compound & space group & case & method & result \\
\hline
YAlO3 & Pnma & (001) surface, 10.3 Å film & optB88-vdW & E$_{vac}$ − E$_{CBM}$ 2.6 eV \\
orthorhombic Sr$_{3}$PbCu$_{2}$O$_{4}$F$_{4}$ & Amm2 & - & r2SCAN & theoretical density 6.003 g cm⁻³; average nearest-neighbour interatomic distance 2.252 angstrom; unit cell dimension a 5.600 angstrom; cell length b 5.606 angstrom; unit-cell edge length c 12.99 angstrom; mean nearest-neighbour (NN) distance of strontium for a coordination number of 8 2.554 angstrom \\
hexagonal NiCu$_{3}$ & P$\bar{6}$m2 & - & PBEsol & volume 11 Å³ per atom \\
orthorhombic TiV$_{3}$ & Cmcm & - & r2SCAN+rVV10 & density of states within about 0.2 eV of the Fermi energy 1.539 states/eV per atom \\